Calculated properties

hybrid DFT (HSE06) predicts that F on O's site next to a vacancy of La in hexagonal La2O3 (space group P-3m1) (in its lowest form at each charge) (remark: not checked against measurements) has a lowest principal value of the elastic dipole tensor for q = -4, E$_F$ = E$_{VBM}$ (positive = expansive) of 7.7 eV, an intermediate principal double-force moment of the defect (elastic dipole, positive = expansive), charge -4, Fermi level at the top of the valence band of 15.8 eV and a P$_{max}$(q = -4, E$_F$ = E$_{VBM}$), largest eigenvalue of the elastic dipole tensor (positive = expansion) of 17.0 eV. transition-state theory on optB88-vdW//r2SCAN+rVV10 predicts that the reaction Ru(tmm)(CO)3 → Ru(tmm)(CO)2* + CO (Ru(tmm)(CO)3 = tricarbonyl(trimethylenemethane)ruthenium) at a full inhibitor layer of methanesulfonic acid (bound by MeSO3H + OH* → CH3SO3* + H2O; 3.4 per nm²) on OH-terminated amorphous SiO$_2$ (4.1 OH nm⁻²) (A = 1.45 nm², P = 10 Pa) (remark: not checked against measurements; from a constrained structure, not a true saddle; one patch of a glass that a learned potential made; the constraint may raise the top; the slab has a lower form; with estimated vibrations) has a log10 of the forward rate constant from the adsorbed state (s⁻¹) at 250 °C of -18.6.